A neutral Sn vacancy in Cs2SnSb2 (C2/c) (30-atom cell) was studied in DFT (LDA), where its calculated width of the largest electronic gap close to E_F equals 0.254 eV and its calculated energy of the lowest unoccupied state relative to the highest occupied state equals 0.254 eV.
The (001) surface of Mn4CuS8 (F-43m) (9.2 Å film) was studied in HSEsol (remark: not the ground state), where its magnetic moment per atom equals 1.00 μB/atom.
A neutral Mn-on-Ni antisite in MnNiF6 (R-3) (32-atom cell) was studied in DFT (r2SCAN), where its calculated width of the largest electronic gap close to E_F equals 0.554 eV and its calculated energy of the lowest unoccupied state relative to the highest occupied state equals 0.360 eV.
Co substituting for Si (site 4 of 5) in SiC (P3m1) (1 in 20) was studied in hybrid DFT (HSE06), where its total magnetization of the cell equals 1 μ_B and its highest spin moment of any atom equals 1.688 μ_B.